Simulation summary

| formula | system | functional | remark | ¹⁷O hyperfine coupling (A_xx + A_yy + A_zz)/3 [MHz] | uniaxial hyperfine constant b of the oxygen-17 nucleus (A∥ = a + 2b) [MHz] | ¹⁷O quadrupole coupling constant [MHz] | site spin magnetisation (Voronoi-cell integration) [electrons] |
|---|---|---|---|---|---|---|---|
| m-HfO2 | complex of a substitutional Sc impurity at the Hf site and a substitutional La impurity at the Hf site, charge -1, spin 1/2, about C1 symmetry, nucleus: O with 1 O at 2.11 Å, 3 Hf at 2.16 to 2.18 Å and 1 Sc at 2.63 Å, 2.11 Å from the atom with the most spin | DD-PBE0 on HSE06 geometries | this charge is never the stable one | -76.3 | -74.6 | -6.76 | 0.456 |